First-principles data

A Zn atom (bonded to 4 O; 3.85 Å from the defect) at interstitial H (charge -1; as H on metal; nearest metals Ga at 1.6 Å, In at 2.1 Å, In at 2.9 Å, Zn at 3.4 Å and Ga at 3.7 Å) in amorphous In-Ga-Zn oxide (In:Ga:Zn = 2:1:3) was studied in r2SCAN (remark: not checked against measurements; a learned potential made the glass; usually not the lowest form at this charge; includes a lasting rearrangement of the glass; without the cell's charged background, about 0.2 eV higher per unit of positive charge; with the core hole its sign may differ), where its initial-state chemical shift of the Zn 1s binding energy from its mean in the defect-free film equals -0.43 eV and its Zn 1s BE shift (initial state only, same atom, defective minus pristine) equals -0.14 eV.
Within ωB97M-V//r2SCAN+rVV10, RuCp2 adsorbed on GaN(0001), with H on three in four of the top Ga atoms (coverage 0.95 per nm², intact) (remark: not checked against measurements; the slab has an unscreened polarization field; a bond of the surface opens) is found to have an adsorption energy, negative when adsorption is favourable of -0.92 eV.
Within LAK on r2SCAN geometries, an O atom (bonded to 2 Ga and 1 Zn; 2.83 Å from the defect) at an O vacancy holding one H (charge +1; as H on metal; the missing O was bonded to 2 Ga and 1 Zn; nearest metals Ga at 1.6 Å, Zn at 2.4 Å, Ga at 2.4 Å, Ga at 3.1 Å and Ga at 3.1 Å) in amorphous Ga-Zn oxide (Ga:Zn = 2:1) (remark: such values missed their lab check; a learned potential made the glass) is found to have a C_Q (e²qQ/h) of ¹⁷O of 5.58 MHz.
Within LDA on r2SCAN+rVV10 geometries, an unsupported 6-cation-layer (001) slab cleaved from ferroelectric o-ZrO2 (Pca21) (polarization along c, 1×2 surface cell, positive and negative polar surfaces bearing 2 OH⁻ and 2 H⁺ respectively, Ca-doped (1 on Zr sites, with 1 O vacancy, per 53 Å² cell), dopants in the surface cation layer on the negative side) (remark: not checked against measurements; includes a lasting rearrangement of the host; sensitive to the arrangement of H) is found to have a Δ[E_vac(+P face) − E_vac(−P face)] on doping of -0.89 eV.
Within r2SCAN ΔSCF on r2SCAN+rVV10 geometries, an N atom (in C8H25HfN4; bonded to 2 C and Hf; one of 2 alike) of reacted Hf(NMe2)4 (turned into C8H25HfN4 (with H from the slab, on In and O)) on hydroxylated bixbyite In2O3(111), with 3.4 bridging OH per nm² (coverage 0.56 per nm²) (remark: its lab check passed, but had no case like this; other products may be lower) is found to have a N 1s BE (vs. E_vac of the adsorbate-free surface, one-point calibration to experiment) of 401.68 eV.
substitutional Ti at the Σ5(210)[001] symmetric tilt grain boundary in fcc Cu (boundary area 0.14 nm² per titanium atom, laterally clamped tension normal to the boundary at 0 K, bicrystal with 30 sites, least width 3.6 Å, boundary spacing 12 Å, clean bicrystal length as gauge length, tension counted positive) was studied in PBEsol, where its normal stress at 18% strain equals 18.8 GPa, its normal stress at 18.75% strain equals 18.9 GPa and its normal stress at 19.5% strain equals 18.7 GPa.
Within HISS, a complex of Hf-site Si and an O vacancy defect (Si(Hf)–v(O)) in baddeleyite-type hafnia (on O bonded to 3 Hf at 2.08 Å on average, magnetization 0 μB per cell at charge +2 and 1 μB per cell at charge +1) (remark: one charge is never the lowest (negative U)) is found to have a ΔQ (+2/+1) of 4.90 amu^½ Å and a maximum atomic displacement between charge states +2 and +1 of 0.41 Å.
Within HSE06, Ti-site In (In(Ti)) in anatase titania (space group I41/amd) (remark: the host's gap is unsure; not checked against measurements) is found to have a charge-state transition level (1+/2+) referenced to the VBM of 0.96 eV, a charge-state transition level (1+/2+) under the CBM of 2.72 eV, a charge-state transition level (1−/1+) referenced to the VBM of 1.06 eV and a charge-state transition level (1−/1+) under the CBM of 2.62 eV.
the Si(NH2)(OH)2-NH2 + H3PO4 reaction in water (Si–N bond breaking, silicon nitride cluster model) (with 3 extra explicit water molecules and 1 M etchant, via an associative route) was studied in ωB97M-V/C-PCM//B3LYP-D4 (remark: this method missed its lab check; in ωB97M-V/SMD it lies below a neighboring minimum, so is no barrier from that side), where its relative Gibbs energy of TS2 (hydrogen transfer, 25 °C, separated reactants as zero) equals -26.7 kJ/mol.
Zn-substituted polar orthorhombic Hf0.5Zr0.5O2 with Zn on 3.12% of cation sites and 1.56% of the O sites vacant to compensate it (+2% biaxially strained (111) film, disorder represented by a single Zr16Hf15ZnO63 SQS, concerted polarization flip via Pbcm as the oxygens pass between cations from one side of their plane to the other) was studied in LDA (remark: not checked against measurements), where its ferroelectric switching barrier equals 153.5 meV per formula unit, its energy difference between the reversed and initial states at fixed dopant positions equals -1.9 meV per formula unit and its ferroelectric polarization P_s along c, half of the total reversal 2P_s equals 69.4 μC/cm².
Within DD-PBE0 on HSE06 geometries, a complex of Hf-site Ga and the H interstitial (Ga(Hf)–H(i)) in ordered Hf0.5Zr0.5O2 (space group Pc) (polar orthorhombic phase, Hf and Zr in alternate (001) planes, charge +1, spin 1/2, about C1 symmetry, nucleus: Zr with 7 O at 2.04 to 2.28 Å, 2.14 Å from the atom with the most spin) (remark: a lower, rearranged state exists; the isotropic part lacks core polarization) is found to have an anisotropic component (A∥ − A_iso)/2 of the ⁹¹Zr hyperfine tensor of -0.36 MHz.
Within r2SCAN+rVV10//rev-vdW-DF2, the MoSi2(110) surface step SiBr2Cl(a) → SiBrCl(a) + Br(a) (tetragonal phase, Mo/Si-terminated) (remark: the same calculation in rev-vdW-DF2 missed its lab check) is found to have an E_a from the adsorbed reactant of 0.18 eV.
The reaction Si-C + CH3OH → Si-OCH3 + H-C of one molecule with one Si-C bond in a-SiC:H with 42 at.% H (modeled as Si40C44H60) (lowest value found among bonds of this type) was studied in rev-vdW-DF2 on r2SCAN+rVV10 geometries (remark: the same calculation in r2SCAN+rVV10 missed its lab check on reaction energies; the glass is a bond-switching model), where its product-state energy with the free molecule plus empty glass as the zero of energy (negative = more stable) equals -1.51 eV.
Within r2SCAN-D4//PBE0-D3(BJ), the gas-phase reaction Zn(C2H5)2 → ZnH(C2H5) + C2H4 (remark: the same calculation in ωB97M-V missed its lab check) is found to have a reaction enthalpy at 298 K of 107.8 kJ/mol.
Within LAK ΔSCF on r2SCAN geometries, a Ta atom (bonded to 4 N at 2.10 to 2.28 Å and 1 O at 2.16 Å; 2.3 Å from the defect's centre; in the electrode's outer plane) at an N vacancy (0.3 Å outside the electrode's outer plane) in a stack of TaN(001)–amorphous HfO2–TaN(001) junction with O added at an areal density of 4.8 nm⁻² (remark: atoms' shifts narrowly missed their lab check; one small model of the interface; the stack has a lower, rebuilt form; includes a wider rearrangement of the stack; atoms move off their sites) is found to have an E_B^F(Ta 4f, solid) − E_B^V(Ta 4f, TaF5 gas) of -12.01 eV and a Ta 4f core-electron binding energy (CEBE) minus its mean inside the electrode without the defect of -0.23 eV.
SiHCl3* → SiHCl2* + Cl* on the Si-terminated Mo3Si(110) surface with 3.7 PF3/nm² preadsorbed (A = 1.35 nm²) was studied in rev-vdW-DF2 (remark: not checked against measurements), where its reaction energy for separately adsorbed reactants and products equals -0.44 eV.